Computed values

triclinic LiCl₂ [P1̄, #2], (100) slab, 17.5 Å film; SG4; calculated smallest direct gap: 2.681 eV
hexagonal TaWS₄ [P6̄m2, #187], neutral sulfur vacancy (VS) (next to 3 W), 24-atom cell; LAK; density of states within about 0.4 eV of the Fermi level: 0.373 states/eV per atom
tetragonal MoPd₇ [I4/mmm, #139], (100) slab, 5.8 Å film; DFT-HSE06; work function: 4.9 eV
L10 AuCu [P4/mmm], (101) surface, 11.1 Å film; r²SCAN+SOC (remark: doubtful: it includes the strain energy of another functional's geometry); surface energy: 1.2 J/m2